{"compound": "slab model of the monoclinic HfO2 (-111) surface (P21/c, free-standing, 6 cation layers)", "system": "bare, doped with 1 Si for Hf per 44 Å² cell, dopants in the outermost cation layer", "method": "r²SCAN on r²SCAN+rVV10 geometries", "remark": "the same calculation in r2SCAN+rVV10 missed its lab check", "segregation energy relative to the film center (negative = favorable) [eV per Si]": -1.147}
{"compound": "free-standing (100) slab of polar orthorhombic (Pca21) Hf0.5Zr0.5O2 with 6 cation layers", "system": "polar axis c, Hf and Zr in alternate planes, 1×2 cell, bare, doped with 1 Si for Hf per 51 Å² cell, dopants in the outermost cation layer at the face with the lower vacuum level before doping", "method": "r²SCAN on r²SCAN+rVV10 geometries", "remark": "the same calculation in r2SCAN+rVV10 missed its lab check; the doped film is only metastable; includes the doped film's leaving its phase with the dopants in the middle", "segregation energy relative to the film center (negative = favorable) [eV per Si]": -0.236}
{"compound": "a free-standing (100) film of 6 cation layers cut from polar orthorhombic (Pca21) ZrO2", "system": "polar axis c, 1×2 cell, bare, doped with 1 Si for Zr per 51 Å² cell, dopants in the outermost cation layer", "method": "r²SCAN+rVV10", "remark": "this method missed its lab check; includes the doped film's leaving its phase with the dopants in the middle", "segregation energy relative to the film center (negative = favorable) [eV per Si]": -0.177}